Formula; Space group; System; Functional; Result
orthorhombic Sc2Cr3Ge4; Pnma, orthorhombic; double counting: fixed, bands: pbesol, kelvin: 600; PBEsol+DMFT at 600 K with a fixed double counting, paramagnetic; "paramagnetic DMFT band gap 0.0 eV; DMFT mass enhancement 1.52; DMFT Sommerfeld coefficient C_el/T per formula unit 14.4 mJ/(mol K²); largest long-time local moment (z component, paramagnetic DMFT) 0.56 μ_B; largest single-axis instantaneous local moment from dynamical mean-field theory 2.14 μ_B"
Sr2CrOsO6; P21/m; -; r2SCAN+U; "ρ_calc 7.15 g/cm^3; energy above the convex hull of competing phases 28 meV atom⁻¹"